{"formula": "amorphous In-Zn oxide (In:Zn = 1:2)", "case": "O atom (bonded to 2 In and 2 Zn at 1.97 to 2.25 Å), defect-free, quenched sample 5", "xc": "DFT (r2SCAN)", "remark": "such values missed their lab check; a learned potential made the glass", "electric quadrupole coupling constant C_Q of the O-17 nucleus [MHz]": 1.73, "ηQ": 0.80}
{"formula": "amorphous In-Ga oxide (In:Ga = 1:1)", "case": "O atom (bonded to 2 In and 1 Ga; 3.36 Å from the defect) at an O vacancy holding two H (charge +2; as one H on metal and a hydroxyl; the missing O was bonded to 3 Ga; nearest metals Ga at 1.9 Å, Ga at 2.0 Å, Ga at 2.4 Å, In at 3.3 Å and Ga at 3.3 Å)", "xc": "HSE06 on r2SCAN geometries", "remark": "such values missed their lab check; a learned potential made the glass", "electric quadrupole coupling constant C_Q of the O-17 nucleus [MHz]": 5.85}
{"formula": "amorphous In-Zn oxide (In:Zn = 2:1)", "case": "O atom (bonded to 1 In and 3 Zn; 2.63 Å from the defect) at an O vacancy with one H 3.3 Å away (charge -1; as H on metal; the missing O was bonded to 3 In and 1 Zn; the metals nearest to the vacant site are In at 1.8 Å, In at 1.9 Å, In at 2.0 Å, In at 3.4 Å and In at 3.5 Å)", "xc": "LAK on r2SCAN geometries", "remark": "such values missed their lab check; a learned potential made the glass; metals trap two of the electrons, and in HSE06 such forms are almost never as stable as charge +1", "electric quadrupole coupling constant C_Q of the O-17 nucleus [MHz]": 1.51}
{"formula": "amorphous indium gallium zinc oxide with an atomic ratio of In:Ga:Zn = 1:4:1", "case": "O atom (bonded to 3 Ga; 2.94 Å from the defect) at an O vacancy holding one H (charge +1; as H on metal; the missing O was bonded to 3 Ga; nearest metals Ga at 1.7 Å, Ga at 1.9 Å, Ga at 2.4 Å, Ga at 3.6 Å and Ga at 3.8 Å)", "xc": "LAK on r2SCAN geometries", "remark": "such values missed their lab check; a learned potential made the glass", "electric quadrupole coupling constant C_Q of the O-17 nucleus [MHz]": 3.84}
{"formula": "amorphous Ga-Zn oxide (Ga:Zn = 1:1)", "case": "O atom (bonded to 2 Ga and 1 Zn at 1.83 to 1.93 Å), defect-free, quenched sample 6", "xc": "DFT (r2SCAN)", "remark": "such values missed their lab check; a learned potential made the glass", "electric quadrupole coupling constant C_Q of the O-17 nucleus [MHz]": 4.23, "ηQ": 0.72}
{"formula": "amorphous In-Ga-Zn oxide (In:Ga:Zn = 1:3:6)", "case": "O atom (bonded to 2 Ga and 1 Zn; 3.38 Å from the defect) at an O vacancy with one H 3.7 Å away (charge -1; as H on metal; the missing O was bonded to 1 Ga and 3 Zn; the metals nearest to the vacant site are Ga at 1.3 Å, Ga at 1.7 Å, Zn at 2.3 Å, Zn at 3.3 Å and Zn at 3.4 Å)", "xc": "LAK on r2SCAN geometries", "remark": "such values missed their lab check; a learned potential made the glass; metals trap two of the electrons, and in HSE06 such forms are almost never as stable as charge +1", "electric quadrupole coupling constant C_Q of the O-17 nucleus [MHz]": 4.43}
{"formula": "amorphous Ga-Zn oxide (Ga:Zn = 5:1)", "case": "O atom (bonded to 4 Ga at 1.88 to 2.04 Å), defect-free, quenched sample 3", "xc": "HSE06 on r2SCAN geometries", "remark": "such values missed their lab check; a learned potential made the glass; the sign means little, as η is near 1", "electric quadrupole coupling constant C_Q of the O-17 nucleus [MHz]": 2.73}
{"formula": "amorphous indium gallium zinc oxide with an atomic ratio of In:Ga:Zn = 2:3:1", "case": "O atom (bonded to 1 In and 2 Ga; 3.39 Å from the defect) at an O vacancy holding one H (charge -1; as H on metal; the missing O was bonded to 1 In and 2 Ga; nearest metals Ga at 1.7 Å, In at 1.8 Å, Ga at 2.1 Å, Ga at 3.0 Å and Ga at 3.5 Å)", "xc": "DFT (r2SCAN)", "remark": "such values missed their lab check; a learned potential made the glass; the structure isn't a minimum in HSE06; metals trap two of the electrons, and in HSE06 such forms are almost never as stable as charge +1; includes a lasting rearrangement of the glass", "electric quadrupole coupling constant C_Q of the O-17 nucleus [MHz]": 5.03, "ηQ": 0.36}